Calculated properties

When Co3FeNi4 (Immm) is calculated with vdW-DF2, the D(E) averaged from about 0.2 eV below to about 0.2 eV above E_F is 1.076 states/eV per atom, the electron spin polarization in an energy window around E_F is -71.83 % and the largest local magnetic moment (spin contribution) is 2.680 μ_B.
We ran WC on NbV4Rh5 (P4/mmm) and found that its D(E) averaged from about 0.2 eV below to about 0.2 eV above E_F is 1.087 states/eV per atom.
When BiMg (P63/mmc) is calculated with PBEsol (remark: doubtful), the D(E) averaged from about 0.2 eV below to about 0.2 eV above E_F is 0.575 states/eV per atom.
When AlAu3Ge4Sr2 (P-4m2) is calculated with vdW-DF3-opt1, the D(E) averaged from about 0.2 eV below to about 0.2 eV above E_F is 0.313 states/eV per atom.
We ran PBEsol on C2PbSnV4 (P-6m2) (remark: doubtful: the average over energy may be far from the value at the Fermi level itself, and can even change the other way) and found that its D(E) averaged from about 0.2 eV below to about 0.2 eV above E_F is 0.681 states/eV per atom.
We ran PBEsol on Co2AlGa2 (P-3m1) (on the lattice of Co2AlSi2) and found that its D(E) averaged from about 0.2 eV below to about 0.2 eV above E_F is 0.723 states/eV per atom, its G_VRH is 95.44 GPa, its modulus of elasticity (Hill average) is 251.8 GPa, its C11 is 350.8 GPa, its C12 is 169.8 GPa and its C13 is 127.6 GPa.
When AgAl4 (R-3m) (under uniaxial strain of -1.2% in the [1-100] direction) is calculated with r2SCAN, the D(E) averaged from about 0.2 eV below to about 0.2 eV above E_F is 0.290 states/eV per atom, the strain energy is 0.708 meV atom⁻¹ and the uniaxial tensile stress (negative in compression) is -1.281 GPa.
We ran r2SCAN+D3(BJ) on Sc4ZrCd5 (P4/mmm) and found that its D(E) averaged from about 0.2 eV below to about 0.2 eV above E_F is 0.880 states/eV per atom.
We ran PBEsol on LuN2 (Fm-3m) (at the lattice parameters of NpN2) and found that its D(E) averaged from about 0.2 eV below to about 0.2 eV above E_F is 1.217 states/eV per atom, its mean magnitude of the group velocity on the Fermi surface is 3.655 10⁵ m/s, its C12 is 307.1 GPa and its C44 is 55.76 GPa.
When Ni2Si4VZr (P4mm) is calculated with PBEsol+SOC, the D(E) averaged from about 0.2 eV below to about 0.2 eV above E_F is 0.715 states/eV per atom, the largest local magnetic moment (spin contribution) is 0.163 μ_B and the maximum absolute site-resolved orbital moment m_orb is 0.013 μ_B.
We ran PBEsol on Ti4IrCo (P4/mmm) (+1.2% shear strain between [100] and [001]) and found that its D(E) averaged from about 0.2 eV below to about 0.2 eV above E_F is 0.626 states/eV per atom, its electron spin polarization in an energy window around E_F is 2.10 %, its strain energy is 0.580 meV atom⁻¹ and its shear stress τ is 1.087 GPa.
When Co2MnPb (Fm-3m) (under uniaxial strain of +0.75% in the [001] direction) is calculated with MS-B86bl, the D(E) averaged from about 0.2 eV below to about 0.2 eV above E_F is 0.571 states/eV per atom, the mean magnitude of the group velocity on the Fermi surface is 4.163 10⁵ m/s, the electron spin polarization in an energy window around E_F is 3.59 %, the largest local magnetic moment (spin contribution) is 3.502 μ_B, the strain energy is 0.238 meV atom⁻¹ and the uniaxial tensile stress (negative in compression) is 0.850 GPa.